Relaxed structures from a DFT study of W(CO)6 adsorbed on bare θ-TaN(0001), ending in Ta

They can include metastable forms and reference structures, such as a clean host or a free molecule. Learned potentials proposed many of the starting structures, and made any amorphous part.

A slab (C6N36O6Ta48W), relaxed in r2SCAN+rVV10 with the first 36 atoms held:
97
Lattice="10.1499 0 0 -5.0749 8.79 0 0 0 30" pbc="T T F"
Ta 0 0 5
Ta 5.075 0 5
Ta 2.537 1.465 5
Ta 7.612 1.465 5
Ta 0 2.93 5
Ta 5.075 2.93 5
Ta -2.537 4.395 5
Ta 2.537 4.395 5
Ta 0 5.86 5
Ta 5.075 5.86 5
Ta -2.537 7.325 5
Ta 2.537 7.325 5
N 3.383 0 6.44
N 8.458 0 6.44
N 0.846 1.465 6.44
N 5.921 1.465 6.44
N -1.692 2.93 6.44
N 3.383 2.93 6.44
N 0.846 4.395 6.44
N 5.921 4.395 6.44
N -1.692 5.86 6.44
N 3.383 5.86 6.44
N -4.229 7.325 6.44
N 0.846 7.325 6.44
Ta 0 0 7.88
Ta 5.075 0 7.88
Ta 2.537 1.465 7.88
Ta 7.612 1.465 7.88
Ta 0 2.93 7.88
Ta 5.075 2.93 7.88
Ta -2.537 4.395 7.88
Ta 2.537 4.395 7.88
Ta 0 5.86 7.88
Ta 5.075 5.86 7.88
Ta -2.537 7.325 7.88
Ta 2.537 7.325 7.88
N 3.387 0 9.335
N 0.845 1.464 9.324
N 5.918 1.461 9.334
N 3.383 2.93 9.324
N 8.453 2.923 9.326
N 0.842 4.395 9.327
N 5.922 4.394 9.324
N -1.69 5.86 9.328
N 3.384 5.862 9.327
N -4.222 7.326 9.325
N 0.843 7.329 9.331
N 3.381 8.788 9.328
Ta 5.073 0 10.792
Ta 2.537 1.463 10.763
Ta 7.602 1.458 10.777
Ta -0.014 2.921 10.761
Ta 5.075 2.93 10.763
Ta -2.538 4.395 10.763
Ta 2.535 4.398 10.755
Ta 0 5.861 10.768
Ta 5.088 5.867 10.76
Ta -2.529 7.33 10.777
Ta 2.535 7.324 10.769
Ta 5.074 8.788 10.763
N 0.812 1.462 12.172
N 5.926 1.458 12.21
N 3.374 2.945 12.161
N 8.425 2.905 12.185
N 0.825 4.374 12.191
N 5.937 4.424 12.174
N -1.683 5.847 12.206
N 3.41 5.867 12.194
N -4.194 7.338 12.182
N 0.852 7.308 12.216
N -1.691 8.779 12.211
N 3.387 8.775 12.207
Ta 2.488 1.485 13.637
Ta -0.081 2.902 13.625
Ta 5.079 2.982 13.641
Ta -2.522 4.403 13.628
Ta 2.528 4.41 13.601
Ta 0.001 5.815 13.635
Ta 5.133 5.922 13.625
Ta 2.571 7.305 13.637
Ta 5.059 8.778 13.628
Ta 7.603 1.417 13.709
Ta -2.492 7.302 13.71
Ta 0.067 8.67 13.751
O 0.895 4.212 15.006
O 3.515 5.725 15.008
C 1.644 2.947 15.092
C 4.234 4.445 15.092
C 3.238 0.412 15.183
C 5.634 1.788 15.182
O 6.327 0.713 15.475
O -1.249 8.065 15.468
W 3.536 2.663 15.946
C 2.787 3.957 17.272
C 4.14 1.592 17.558
O 2.352 4.708 18.018
O 4.506 0.944 18.43

A slab (C6N36O6Ta48W), relaxed in r2SCAN+rVV10 with the first 36 atoms held:
97
Lattice="10.1499 0 0 -5.0749 8.79 0 0 0 30" pbc="T T F"
Ta 0 0 5
Ta 5.075 0 5
Ta 2.537 1.465 5
Ta 7.612 1.465 5
Ta 0 2.93 5
Ta 5.075 2.93 5
Ta -2.537 4.395 5
Ta 2.537 4.395 5
Ta 0 5.86 5
Ta 5.075 5.86 5
Ta -2.537 7.325 5
Ta 2.537 7.325 5
N 3.383 0 6.44
N 8.458 0 6.44
N 0.846 1.465 6.44
N 5.921 1.465 6.44
N -1.692 2.93 6.44
N 3.383 2.93 6.44
N 0.846 4.395 6.44
N 5.921 4.395 6.44
N -1.692 5.86 6.44
N 3.383 5.86 6.44
N -4.229 7.325 6.44
N 0.846 7.325 6.44
Ta 0 0 7.88
Ta 5.075 0 7.88
Ta 2.537 1.465 7.88
Ta 7.612 1.465 7.88
Ta 0 2.93 7.88
Ta 5.075 2.93 7.88
Ta -2.537 4.395 7.88
Ta 2.537 4.395 7.88
Ta 0 5.86 7.88
Ta 5.075 5.86 7.88
Ta -2.537 7.325 7.88
Ta 2.537 7.325 7.88
N 3.384 0 9.329
N 8.46 0.002 9.326
N 0.846 1.472 9.336
N 5.92 1.461 9.329
N -1.686 2.927 9.334
N 3.38 2.929 9.331
N 0.844 4.388 9.332
N 5.92 4.391 9.32
N -1.693 5.858 9.327
N 3.381 5.86 9.319
N -4.227 7.327 9.324
N 0.844 7.328 9.328
Ta 5.077 5.86 10.749
Ta 0.007 0.008 10.767
Ta 2.537 1.461 10.779
Ta 7.613 1.465 10.772
Ta 0.002 2.929 10.796
Ta 5.067 2.923 10.765
Ta 2.537 4.398 10.765
Ta 7.606 4.385 10.762
Ta -0.001 5.859 10.757
Ta -2.537 7.321 10.767
Ta 2.539 7.333 10.755
Ta -0.004 8.786 10.777
N 8.473 0.014 12.179
N 0.859 1.468 12.232
N 5.916 1.46 12.206
N 3.375 2.929 12.209
N 8.454 2.924 12.22
N 0.86 4.4 12.198
N 5.892 4.371 12.167
N -1.72 5.85 12.176
N 3.4 5.894 12.157
N -4.224 7.329 12.186
N 0.856 7.349 12.181
N -1.688 8.761 12.21
Ta 7.611 1.448 13.638
Ta 5.062 2.917 13.645
Ta 7.5 4.346 13.62
Ta 2.584 4.484 13.637
Ta -0.012 5.898 13.599
Ta 5.05 5.88 13.597
Ta 2.601 7.373 13.639
Ta -5.062 8.766 13.637
Ta 5.127 0.01 13.704
Ta 2.569 1.382 13.656
Ta -2.559 7.295 13.656
Ta 0.047 2.987 13.778
O 3.264 2.857 15.015
O -1.769 5.67 14.986
C 1.838 2.976 15.08
C -0.975 4.48 15.067
C 0.921 6.839 15.125
O 1.376 8.032 15.435
W 0.914 4.663 16.074
C 2.71 5.09 16.934
C 0.446 3.135 17.322
O 3.706 5.329 17.449
C 0.161 5.953 17.476
O 0.158 2.267 18.005
O -0.225 6.691 18.257

A slab (C6N36O6Ta48W), relaxed in r2SCAN+rVV10 with the first 36 atoms held:
97
Lattice="10.1499 0 0 -5.0749 8.79 0 0 0 30" pbc="T T F"
Ta 0 0 5
Ta 5.075 0 5
Ta 2.537 1.465 5
Ta 7.612 1.465 5
Ta 0 2.93 5
Ta 5.075 2.93 5
Ta -2.537 4.395 5
Ta 2.537 4.395 5
Ta 0 5.86 5
Ta 5.075 5.86 5
Ta -2.537 7.325 5
Ta 2.537 7.325 5
N 3.383 0 6.44
N 8.458 0 6.44
N 0.846 1.465 6.44
N 5.921 1.465 6.44
N -1.692 2.93 6.44
N 3.383 2.93 6.44
N 0.846 4.395 6.44
N 5.921 4.395 6.44
N -1.692 5.86 6.44
N 3.383 5.86 6.44
N -4.229 7.325 6.44
N 0.846 7.325 6.44
Ta 0 0 7.88
Ta 5.075 0 7.88
Ta 2.537 1.465 7.88
Ta 7.612 1.465 7.88
Ta 0 2.93 7.88
Ta 5.075 2.93 7.88
Ta -2.537 4.395 7.88
Ta 2.537 4.395 7.88
Ta 0 5.86 7.88
Ta 5.075 5.86 7.88
Ta -2.537 7.325 7.88
Ta 2.537 7.325 7.88
N 0.848 1.466 9.319
N 5.92 1.46 9.322
N 3.377 2.931 9.323
N 8.455 2.927 9.32
N 0.845 4.399 9.324
N 5.922 4.395 9.316
N -1.692 5.864 9.332
N 3.378 5.861 9.329
N -4.223 7.324 9.326
N 0.848 7.323 9.329
N -1.692 8.788 9.332
N 3.38 8.786 9.328
Ta 0.005 0.003 10.757
Ta 2.536 1.471 10.767
Ta 7.611 1.46 10.765
Ta 0 2.935 10.756
Ta 5.07 2.926 10.752
Ta -2.536 4.392 10.761
Ta 2.532 4.396 10.772
Ta -0.002 5.864 10.779
Ta 5.077 5.859 10.754
Ta -2.54 7.326 10.787
Ta 2.536 7.321 10.78
Ta -0.003 8.783 10.774
N 3.381 0.017 12.232
N 8.46 0.007 12.19
N 0.856 1.51 12.152
N 5.912 1.458 12.171
N 3.376 2.935 12.177
N 8.45 2.922 12.165
N 0.836 4.406 12.204
N 5.939 4.372 12.151
N 3.362 5.842 12.202
N -1.695 5.852 12.22
N -4.229 7.342 12.183
N 0.838 7.317 12.204
Ta -0.031 0.076 13.607
Ta 5.052 2.831 13.584
Ta -0.021 2.951 13.609
Ta 7.589 4.308 13.636
Ta 5.07 5.759 13.592
Ta 0.057 8.777 13.646
Ta 2.534 1.549 13.7
Ta 7.614 1.468 13.695
Ta -0.055 5.849 13.656
Ta 2.529 7.336 13.702
Ta -2.561 7.435 13.744
Ta 2.509 4.439 13.774
C 6.628 5.791 15.012
O -2.131 5.78 15.149
C 8.747 0.035 15.152
C 3.529 5.851 15.199
C -2.819 8.771 15.25
O 7.414 0.115 15.393
O 2.799 4.874 15.747
W 5.047 7.193 15.83
O 2.282 1.048 15.876
C -3.743 7.067 17.343
C 3.706 7.168 17.326
O -3.001 6.979 18.208
O 2.927 7.114 18.16

A slab (C6N36O6Ta48W), relaxed in rev-vdW-DF2 with the first 36 atoms held:
97
Lattice="10.1844 0 0 -5.0922 8.8199 0 0 0 30.102" pbc="T T F"
Ta 0 0 5.017
Ta 5.092 0 5.017
Ta 2.546 1.47 5.017
Ta 7.638 1.47 5.017
Ta 0 2.94 5.017
Ta 5.092 2.94 5.017
Ta -2.546 4.41 5.017
Ta 2.546 4.41 5.017
Ta 0 5.88 5.017
Ta 5.092 5.88 5.017
Ta -2.546 7.35 5.017
Ta 2.546 7.35 5.017
N 3.394 0 6.462
N 8.487 0 6.462
N 0.849 1.47 6.462
N 5.941 1.47 6.462
N -1.698 2.94 6.462
N 3.395 2.94 6.462
N 0.849 4.41 6.462
N 5.941 4.41 6.462
N -1.698 5.88 6.462
N 3.394 5.88 6.462
N -4.243 7.35 6.462
N 0.849 7.35 6.462
Ta 0 0 7.907
Ta 5.092 0 7.907
Ta 2.546 1.47 7.907
Ta 7.638 1.47 7.907
Ta 0 2.94 7.907
Ta 5.092 2.94 7.907
Ta -2.546 4.41 7.907
Ta 2.546 4.41 7.907
Ta 0 5.88 7.907
Ta 5.092 5.88 7.907
Ta -2.546 7.35 7.907
Ta 2.546 7.35 7.907
N 3.399 0 9.364
N 0.848 1.469 9.354
N 5.939 1.466 9.364
N 3.394 2.941 9.354
N 8.482 2.934 9.356
N 0.845 4.411 9.359
N 5.942 4.41 9.354
N -1.695 5.88 9.359
N 3.395 5.883 9.358
N -4.237 7.352 9.356
N 0.846 7.354 9.362
N 3.393 8.818 9.359
Ta 5.091 -0.001 10.826
Ta 2.546 1.469 10.797
Ta 7.629 1.464 10.813
Ta -0.013 2.932 10.797
Ta 5.093 2.94 10.798
Ta -2.546 4.41 10.8
Ta 2.544 4.414 10.792
Ta 0.001 5.882 10.807
Ta 5.105 5.888 10.797
Ta 2.544 7.349 10.807
Ta -2.538 7.355 10.812
Ta 5.092 8.818 10.8
N 0.818 1.467 12.211
N 5.945 1.463 12.246
N 8.458 2.916 12.225
N 3.386 2.956 12.197
N 0.829 4.393 12.234
N 5.958 4.437 12.213
N 3.419 5.888 12.235
N -4.209 7.361 12.222
N -1.695 8.811 12.247
N -1.687 5.868 12.251
N 0.854 7.337 12.263
N 3.399 8.805 12.25
Ta 2.541 4.419 13.649
Ta 2.502 1.485 13.679
Ta -0.068 2.909 13.671
Ta 5.099 2.985 13.682
Ta -2.532 4.411 13.67
Ta -0.003 5.836 13.681
Ta 5.148 5.927 13.671
Ta 2.581 7.331 13.683
Ta 5.084 8.809 13.67
Ta 7.631 1.428 13.751
Ta -2.508 7.332 13.752
Ta 0.054 8.729 13.791
C 1.654 2.948 15.149
O 0.902 4.243 15.055
C 4.258 4.452 15.149
O 3.51 5.75 15.055
C 3.25 0.394 15.229
C 5.673 1.785 15.228
O 6.371 0.703 15.529
O -1.253 8.065 15.521
W 3.551 2.667 16.001
C 2.805 3.97 17.329
C 4.144 1.589 17.623
O 2.371 4.729 18.081
O 4.497 0.94 18.51

A slab (C6N36O6Ta48W), relaxed in vdW-DF2 with the first 36 atoms held:
97
Lattice="10.427 0 0 -5.2135 9.03 0 0 0 30.819" pbc="T T F"
Ta 0 0 5.137
Ta 5.214 0 5.137
Ta 2.606 1.505 5.137
Ta 7.82 1.505 5.137
Ta 0 3.01 5.137
Ta 5.214 3.01 5.137
Ta -2.606 4.515 5.137
Ta 2.606 4.515 5.137
Ta 0 6.02 5.137
Ta 5.213 6.02 5.137
Ta -2.606 7.525 5.137
Ta 2.606 7.525 5.137
N 3.475 0 6.616
N 8.689 0 6.616
N 0.869 1.505 6.616
N 6.083 1.505 6.616
N -1.738 3.01 6.616
N 3.475 3.01 6.616
N 0.869 4.515 6.616
N 6.083 4.515 6.616
N -1.738 6.02 6.616
N 3.475 6.02 6.616
N -4.345 7.525 6.616
N 0.869 7.525 6.616
Ta 0 0 8.095
Ta 5.214 0 8.095
Ta 2.606 1.505 8.095
Ta 7.82 1.505 8.095
Ta 0 3.01 8.095
Ta 5.214 3.01 8.095
Ta -2.606 4.515 8.095
Ta 2.606 4.515 8.095
Ta 0 6.02 8.095
Ta 5.213 6.02 8.095
Ta -2.606 7.525 8.095
Ta 2.606 7.525 8.095
N 3.472 0.002 9.583
N 8.69 0.001 9.57
N 0.874 1.503 9.581
N 6.08 1.506 9.573
N -1.738 3.011 9.573
N 3.471 3.006 9.58
N 0.872 4.512 9.575
N 6.083 4.517 9.578
N -1.74 6.018 9.573
N 3.476 6.016 9.578
N 0.867 7.525 9.569
N 6.081 7.522 9.581
Ta 0.001 6.019 11.048
Ta 2.603 7.525 11.044
Ta 5.208 0.002 11.058
Ta 2.606 1.505 11.09
Ta 7.819 1.51 11.05
Ta 0.003 3.004 11.062
Ta 5.213 3.011 11.052
Ta -2.605 4.516 11.067
Ta 2.609 4.507 11.07
Ta 5.216 6.021 11.073
Ta -2.611 7.523 11.066
Ta 5.214 9.026 11.061
N 8.687 0.011 12.48
N 0.848 1.507 12.535
N 6.093 1.497 12.478
N -1.727 2.994 12.508
N 3.465 3.016 12.529
N 0.869 4.513 12.506
N 6.088 4.529 12.53
N -1.727 6.033 12.499
N 3.469 6.011 12.517
N 0.867 7.528 12.487
N 6.074 7.516 12.542
N -1.721 9.004 12.534
Ta 10.363 0.053 13.994
Ta 7.886 1.499 14.007
Ta 5.237 2.953 13.998
Ta -0.069 3.051 14.03
Ta -0.034 6.006 14.005
Ta -2.539 7.472 14.011
Ta 2.611 7.551 13.967
Ta 0.05 8.929 14.03
Ta 2.598 1.502 14.134
Ta 2.581 4.532 14.079
Ta 7.771 4.547 14.054
Ta 5.156 6.015 14.08
O 0.774 4.576 15.228
O 3.383 6.176 15.227
C 1.776 0.089 15.33
C 5.977 1.665 15.438
C 3.466 2.951 15.471
C 6.16 4.538 15.457
O -4.111 7.979 15.628
O 6.477 0.602 15.956
W 4.776 3.77 16.684
C 3.887 5.256 17.823
C 5.279 2.611 18.348
O 3.361 6.098 18.413
O 5.633 1.877 19.166
